DFT results

(11-20)-oriented Cs2KI3 surface (P-3m1), 7.9 Å thin film | r²SCAN | electron affinity 1.29 eV
BaAg2Ge2, (100) film, about 9 Å thick | r²SCAN | work function 3.65 eV
potassium bismuth sulfide (KBiS2) (P-3m1), neutral Bi on the S site, supercell of 36 atoms | r²SCAN | mean outward shift of the defect site's first shell of neighbours 0.152 Å | largest shift of a host atom 0.272 Å
SrNi4O8 (R-3m) | r²SCAN (remark: doubtful: the cell's symmetry or starting geometry may have kept it from a lower structure) | density of states within about 0.4 eV of the Fermi level 0.489 states/eV per atom | largest spin moment on one atom 1.446 μB
cupric oxide (CuO) (P42/mmc), +1.5% biaxial strain in the (001) plane | WC | density of states within about 0.4 eV of the Fermi level 0.549 states/eV per atom
PtNi6Zn2 (C2/m), (100) surface, 15.1 Å film | vdW-DF (remark: doubtful: it includes the strain energy of another functional's geometry) | surface energy 1.97 J/m²
CsGaH4 (Pnma), (100) surface, 14.8 Å film | PBEsol (remark: doubtful: the cells may differ in a second way, such as a distortion that only some of them made, so their differences needn't come from the stated change) | surface energy 0.14 J/m²
orthorhombic perovskite calcium zirconate, K-for-Zr substitution, substituted fraction x = 1/8 | HSE06 | theoretical widest gap near the Fermi level 2.779 eV | theoretical gap between filled and empty levels 2.358 eV | net spin moment of the cell 3 μB | largest spin moment on one atom 0.717 μB